crystal	space group	system	functional	result
Ag2MgSiS4	Pc, #7	carriers: electrons	HSE06 with spin-orbit coupling where it matters, at 300 K	electron density-of-states effective mass (HSE06) 0.25 m_0
LiInSiO4	Pnma, #62	(010) surface	r2SCAN	γ_surf 1.09 J m⁻²
Pt2AuPb4	R-3m, #166	(11-20) surface	r2SCAN	WF 4.14 eV
Er2Ni2Sn	P4/mbm, #127	-	linear response in r²SCAN	λe-ph 0.386
Bi2MgTe4	R-3m, #166	-	r²SCAN+rVV10	calculated density 6.94 g/cm3; energy relative to competing phases 9 meV/atom; cohesive energy Ec 2.89 eV atom⁻¹
In8S	I4/mmm	-	r2SCAN	spectral bandwidth of optical hyperbolicity 0.00 eV; C* 1; CIELAB L* 90.4; color coordinate a* 0.00; b* (yellowness/blueness) 1; smallest principal value of ħω_p 5.63 eV
Zn2Al2S5	P21, #4	-	r2SCAN	calculated density 3.07 g/cm3; energy relative to competing phases 15 meV/atom; cohesive energy Ec 3.90 eV atom⁻¹
Fe2Pd	Fd-3m, #227	-	phonons alone in PBEsol, with the spins held in order, at 300 K	electronic mean free path ℓ (300 K, phonon scattering only) 14.7 nm; electron-phonon resistivity ρe-ph at T = 300 K 9.67 uOhm cm
Ba2(CN2)Br2	C2/m, #12	-	rev-vdW-DF2	cell volume per atom 26.3 Å³ per atom
SmNi2Sb2	P4/nmm, #129	(112) surface, without spin polarization	r²SCAN+rVV10	γ_surf 1.09 J m⁻²
Li2Ag5Cd5	C2/m, #12	-	r2SCAN	compression modulus 70 GPa
La4O	Pm-3m, #221	-	PBEsol, harmonic	lowest zone-centre optic phonon wavenumber calculated with PBEsol (negative when imaginary) 78 cm⁻¹; GGA-PBEsol frequency of the top Gamma-point phonon excluding the LO shift 287 cm⁻¹; lowest phonon frequency at cell-doubling q-points (PBEsol, negative if imaginary) 24 cm⁻¹; GGA-PBEsol frequency of the leading phonon instability (negative, 0 if absent) 0 cm⁻¹; maximum phonon frequency (PBEsol) 331 cm⁻¹; ⟨ωph⟩ from PBEsol 123 cm⁻¹
Mg2TaN3	Cmc21	-	r²SCAN+rVV10	lattice contribution to the thermal conductivity along a at 300 K (Boltzmann transport, r2SCAN functional) 31.73 W/m·K; lattice thermal conductivity along the b axis at 300 K (BTE, r2SCAN) 31.90 W/m·K; κL along c at 300 K (r2SCAN-BTE) 37.65 W/m·K; phonon mean-free-path at a normalised accumulated thermal conductivity of 0.5 at 300 K (Peierls–Boltzmann equation, r²SCAN) 176.8 nm; isotope-pure κph at T = 300 K, averaged over directions (BTE, r2SCAN) 34.51 W/m·K; four-phonon scattering fraction for heat-carrying modes at 300 K from the Boltzmann transport equation with r2SCAN 2.2 %
LaOSe	Cmce, #64	-	r²SCAN+rVV10	calculated density 6.24 g/cm3; energy relative to competing phases 25 meV/atom; cohesive energy Ec 6.13 eV atom⁻¹
CdAlSbTe	R3m, #160	temperature: 300	Boltzmann equation in PET-MAD, on a structure that the potential relaxed and DFT didn't	average lattice thermal conductivity at 300 K from the Boltzmann transport equation with a machine-learned potential 8.39 W/m·K; highest principal lattice thermal conductivity at 300 K from the Peierls–Boltzmann equation with a machine-learned force field 9.23 W/m·K; min. principal κL (300 K, BTE, MLIP) 6.72 W/m·K; ratio of largest to smallest principal lattice thermal conductivity at 300 K from the phonon Boltzmann equation with a machine-learnt potential 1.37; mean lattice contribution to the thermal conductivity at 300 K with all elements monoisotopic (Boltzmann equation, machine-learnt potential) 8.56 W/m·K; average phonon broadening relative to mode frequency at 300 K from the BTE with a machine-learning force field 0.89 %
weberite-type Y3TaO7	C2221, #20	-	r²SCAN+rVV10	theoretical E_gap 4.07 eV
wurtzite GaN	P63mc	-	ensemble Monte Carlo (on r²SCAN's valleys corrected by HSE06)	drop in electron drift velocity from its peak to its value at twice the peak field 36 %; peak electron drift velocity 3.24 10⁷ cm/s; field strength at which the electron drift velocity rises to 90% of its maximum 130 kV/cm; electron drift mobility in the field direction from Monte Carlo simulation 2200 cm²/Vs; field E_peak of maximum electron drift velocity 190 kV/cm; average carrier energy for electrons under a 300 kV/cm applied field 1.472 eV
Ti2Pd2Au	Cmcm	-	r2SCAN	E_form -0.58 eV atom⁻¹
Ba4RuO6	R-3c, #167	(11-20) surface	r2SCAN	γ_surf 0.67 J m⁻²
BaBi2O4	C2/m, #12	-	AMSET without the carriers' screening of phonons (r²SCAN's bands fitted to HSE06's, with spin-orbit coupling)	μp at 600 K from AMSET 1 cm²/Vs; maximum p-type power factor at 600 K from AMSET 3.2 μW/(cm K²); AMSET-predicted Seebeck coefficient α at nh = 10¹⁹ cm⁻³ and T = 600 K 552 uV/K; peak p-type ZT at 600 K with an assumed lattice thermal conductivity 0.18; second-best-axis μp at 600 K computed with AMSET 0.0 cm²/Vs; inverse hole lifetime due to polar phonons in the impurity-free crystal at 600 K 769.9 per ps
Ti3Co4Cu	R-3m	-	r2SCAN	cell volume per atom 12.5 Å³ per atom
Ba5Nb2O10	Cmc21, #36	wavelength: 1064	crystal optics for second-harmonic generation (r²SCAN's bands, shifted to HSE06's gap)	birefringent walk-off at the best phase-matching orientation for a 1064 nm pump 1.1 °; birefringence at 1064 nm 0.058; shortest wavelength generated by phase-matched frequency doubling 458 nm
Ba(O2)2	C2/c	(001) surface	r²SCAN+rVV10	γ_surf 0.43 J m⁻²
Hf6NiAl2	P-62m, #189	-	r2SCAN	ratio of the second-largest to the largest principal plasma energy 0.31; flat-surface solar absorptance 45 %; T_vis (daylight, 10 nm thick film) 21 %; quasi-static Q_LSPR (−ε1/ε2) at 633 nm 0.00; optical reflectivity at a wavelength of 633 nm 52 %; reflectivity difference ΔR between polarisations at λ = 633 nm 2 points